DFT results

At the r2SCAN meta-GGA level, ScTiTaOs$_{4}$Al [P4/mmm, tetragonal] shows a ΔE$_{f}$ of -0.62 eV per atom. According to r2SCAN+rVV10, ordered Rb$_{0.5}$Li$_{0.5}$Sn [P-1, triclinic] has a net magnetization of 0.00 μ_B/atom. According to r2SCAN+rVV10, KSr$_{2}$Cr$_{4}$P$_{4}$ [I4mm, tetragonal] has a ΔE$_{f}$ of -0.70 eV per atom. According to r2SCAN meta-GGA, a (12-38) slab of V$_{4}$Mo$_{3}$Tc [R-3m, rhombohedral] has a WF of 4.03 eV.